beta-Si3N4 (P63/m), interstitial C, charge +1, spin 1/2, about C1 symmetry, nucleus: Si with 4 N at 1.71 to 1.91 Å, 2.76 Å from the atom with the most spin by r2SCAN on HSE06 geometries → net spin on the atom (in its Voronoi cell) 0.023 electrons
an isolated pair of neutral Zn and Sn atoms, lowest electronic state found, relative to the separate atoms by scalar-relativistic CCSD(T) (remark: not checked against measurements) → interaction energy (0.8 Å apart) 430.9 eV, interaction energy (0.9 Å apart) 272.7 eV, interaction energy (1 Å apart) 170.0 eV, interaction energy (1.1 Å apart) 105.8 eV, interaction energy (1.2 Å apart) 66.66 eV, interaction energy (1.3 Å apart) 42.57 eV